| formula | case | theory | remark | Hf 4f BE shift vs. the same atom without the defect [eV] |
|---|---|---|---|---|
| monoclinic HfO2(001) on amorphous SiO2 | Hf atom (bonded to 6 O at 2.06 to 2.33 Å and 1 Si at 2.86 Å; 2.0 Å from the defect's centre; 0.9 Å into the monoclinic HfO2 from the interface) at an O vacancy (charge -1; spin moment 1 μB; 0.6 Å into the amorphous SiO2 from the interface) in a stack | r²SCAN ΔSCF on HSE06 geometries | atoms' shifts narrowly missed their lab check; one small model of the interface; the mean of any spin-split line; the frozen core made Hf's shifts 21% too large in test molecules | -1.61 |